Computed values

HSE06 with spin–orbit coupling run on junction between AlAs and AlxGa1−xAs (x = 0.5), pseudomorphic on AlAs(110) finished: electron barrier from the first layer into the second = 0.262 eV, hole barrier from the first layer into the second = -0.297 eV, calculated first layer's gap = 1.992 eV, calculated second layer's gap = 1.958 eV
HSE06 with spin–orbit coupling run on junction between InxGa1−xP (x = 0.4375) and InxAl1−xP (x = 0.3125), pseudomorphic on Al0.25Ga0.75As(001) finished: electron barrier from the first layer into the second = -0.180 eV, hole barrier from the first layer into the second = 0.314 eV, calculated first layer's gap = 1.945 eV, calculated second layer's gap = 2.079 eV
a dielectric-dependent hybrid with spin–orbit coupling run on junction between β-(AlxGa1−x)2O3 (x = 0.25) and β-AlxIn1−xGaO3 (x = 0.75), pseudomorphic on β-Ga2O3(010) finished: electron barrier from the first layer into the second = 0.048 eV, calculated first layer's gap = 5.440 eV, calculated second layer's gap = 5.541 eV
HSE06 with spin–orbit coupling run on junction between GaAs and InxGa1−xP (x = 0.375), pseudomorphic on GaAs(001) finished: electron barrier from the first layer into the second = 0.225 eV, hole barrier from the first layer into the second = 0.422 eV, calculated first layer's gap = 1.304 eV, calculated second layer's gap = 1.951 eV
HSE06 with spin–orbit coupling run on In0.625Al0.375As0.6875Sb0.3125/In0.875Ga0.125As0.8125Sb0.1875 on InAs(001) finished: electron barrier from the first layer into the second = -0.543 eV, hole barrier from the first layer into the second = -0.075 eV, calculated first layer's gap = 0.767 eV, calculated second layer's gap = 0.149 eV
a dielectric-dependent hybrid with spin–orbit coupling run on junction between KxAg1−xNbO3 (x = 0.5) and K0.5Ag0.5Ta0.5Nb0.5O3, pseudomorphic on SrTiO3(001) (remark: this method failed a lab check: barrier for electrons) finished: electron barrier from the first layer into the second = 0.313 eV
HSE06 with spin–orbit coupling run on junction between InP and InxGa1−xAs (x = 0.5625), pseudomorphic on InP(001) finished: electron barrier from the first layer into the second = -0.329 eV, hole barrier from the first layer into the second = -0.454 eV, calculated first layer's gap = 1.384 eV, calculated second layer's gap = 0.601 eV
a dielectric-dependent hybrid with spin–orbit coupling run on Sr0.5Pb0.5HfO3/PbSnO3 on Sr0.5Ca0.5Hf0.75Sn0.25O3(001) (remark: this method failed a lab check: barrier for electrons) finished: electron barrier from the first layer into the second = -1.399 eV
HSE06 with spin–orbit coupling run on junction between In0.4375Ga0.5625As0.0625P0.9375 and GaAs1−xPx (x = 0.625), pseudomorphic on GaAs0.375P0.625(001) finished: electron barrier from the first layer into the second = 0.105 eV, hole barrier from the first layer into the second = -0.043 eV, calculated first layer's gap = 1.974 eV, calculated second layer's gap = 2.037 eV
HSE06 with spin–orbit coupling run on junction between CdSe1−xTex (x = 0.25) and CdSe, pseudomorphic on CdSe(110) finished: electron barrier from the first layer into the second = -0.143 eV, hole barrier from the first layer into the second = 0.370 eV, calculated first layer's gap = 1.160 eV, calculated second layer's gap = 1.387 eV
HSE06 with spin–orbit coupling run on junction between Cd0.875Mg0.125S0.5Se0.5 and ZnTe, pseudomorphic on ZnTe(001) finished: electron barrier from the first layer into the second = 1.208 eV, hole barrier from the first layer into the second = -1.053 eV, calculated first layer's gap = 1.833 eV, calculated second layer's gap = 1.989 eV
HSE06 with spin–orbit coupling run on junction between AlxGa1−xSb (x = 0.375) and AlxGa1−xSb (x = 0.9375), pseudomorphic on GaSb(001) finished: electron barrier from the first layer into the second = 0.112 eV, hole barrier from the first layer into the second = 0.253 eV, calculated first layer's gap = 1.058 eV, calculated second layer's gap = 1.423 eV